DFT results

| Formula | Space group | Theory | Result |
|---|---|---|---|
| rhombohedral Mg<sub>2</sub>STe | #160 | M06-SX | calculated smallest valence-to-conduction band gap at the same k-point 2.430 eV |
| In2SbP | P-4m2 | LDA | softest optical mode frequency at q = 0 (negative if unstable) 44.26 cm-1 |